DFT results

We ran rev-vdW-DF2 on an ordered monolayer of the carboxylic acid C9H18O2 (R-COOH → RCOO* + ½ H2, R = octyl) on bare Mo(110) (4.09 molecules per nm², 2 per cell) (remark: a carboxylate has bent over, and binds through its carbon too) and found that its number of gauche defects in the chains is 0 per cell, its mean number of adsorbate–substrate bonds is 6 per molecule, its average adsorbate–substrate bond length d(O–Mo) is 2.18 Å and its average adsorbate–substrate bond length d(C–Mo) is 2.43 Å.

When gas-phase GaH(NH2)2 fragmenting into Ga(NH2)2 and atomic hydrogen is calculated with r²SCAN-D4//ωB97X-D3(BJ) (remark: not checked against measurements), the bond dissociation energy (BDE) at 0 K is 3.42 eV.

When the etch step (*O)SiF3 + H2(g) → *OH + SiHF3(g) (H2 breaking the last Si-O back bond; once the site has reacted with 2 HF) on amorphous SiO2 with 4.1 OH per nm² (at the Si that starts bonded to F at 1.56, F at 1.57, F at 1.57 and O at 1.60 Å, whose 1.60 Å bond breaks, 1.45 nm² cell) is calculated with transition-state theory on HSE06-D3(BJ)//r²SCAN+rVV10 with a ωB97M-V cluster correction (remark: r2SCAN+rVV10 missed its lab check on barriers; one patch of a glass that a learned potential made; one site of one small amorphous model; the surface is metastable, as it has a lower form), the log10 of the forward rate per vacant site (s⁻¹) from the gas at a reactant partial pressure of 1 Torr and 25 °C is -38.4, the log10 of the forward rate per vacant site (s⁻¹) from the gas at a reactant partial pressure of 1 Torr and 250 °C is -20.3 and the log10 of the forward rate per vacant site (s⁻¹) from the gas at a reactant partial pressure of 1 Torr and 600 °C is -10.7.

We ran ωB97X-D3(BJ) on gaseous SiFI3⁻ (doublet, anion of: fluorotriiodosilane) and found that its ZPVE is 0.136 eV, its min. harmonic vib. freq. is 26 cm-1 and its highest normal-mode frequency (harmonic) is 820 cm-1.